Computed values

Intact adsorbed BuNH2 on silanol-terminated SiO2 (α-cristobalite, (101) face) with 4.9 single ≡Si–OH sites per nm² (coverage = 0.61/nm2) was studied in r2SCAN on r2SCAN+rVV10 geometries, where its shift of the vacuum level by the adsorbate (relative to the adsorbate-free surface) equals -0.41 eV.